When solute Ag atoms in titanium disilicide in Fddd (chemical-potential range limited by precipitation of the pure elements or by vacancies forming spontaneously, without other compounds as competing phases) is calculated with DFT-r2SCAN (remark: this method missed its lab check), the equilibrium activation energy for diffusion by the Si vacancy mechanism, relative to its most stable site (Ti-rich limit) is 2.07 eV and the equilibrium Ea for Si-vacancy-assisted diffusion from the ground-state site, Si-rich is 3.12 eV.
When dissolved Co in NiSi in Pnma (rich limits set by the pure elements or spontaneous vacancies, ignoring other compounds) is calculated with optB86b-vdW on r2SCAN geometries (remark: the same calculation in r2SCAN missed its lab check; this route is in doubt), the equilibrium activation energy for diffusion by the Si vacancy mechanism, relative to its most stable site (Ni-rich limit) is 2.66 eV and the equilibrium Ea for Si-vacancy-assisted diffusion from the ground-state site, Si-rich is 5.60 eV.
When solute Mg atoms in cobalt disilicide in Fm3̄m (chemical-potential range limited by precipitation of the pure elements or by vacancies forming spontaneously, without other compounds as competing phases) is calculated with RPBE on r2SCAN geometries (remark: the same calculation in r2SCAN missed its lab check; this route is in doubt), the equilibrium activation energy for diffusion by the Si vacancy mechanism, relative to its most stable site (Co-rich limit) is 2.76 eV and the equilibrium Ea for Si-vacancy-assisted diffusion from the ground-state site, Si-rich is 3.38 eV.